Simulation summary

r²SCAN predicts that ZrCoGe₂ (space group P4/nmm, tetragonal) has a heat of formation of -0.50 eV atom⁻¹. the RPA on the volume (on r²SCAN's orbitals) gives Na₄RhO₄ (space group I4/m, tetragonal) a RPA equilibrium volume of 13.34 Å³ per atom. r²SCAN gives NbAs₂ (niobium diarsenide) (space group C2/m, monoclinic) a heat of formation of -0.61 eV atom⁻¹. r²SCAN predicts that Cs₂V₅O₁₃ (space group I4mm, tetragonal) has a maximum local magnetic moment of 0.53 μ_B, a saturation magnetization of 0.00 T and an energy change from FM to the most stable non-FM ordering of -12 meV per magnetic atom.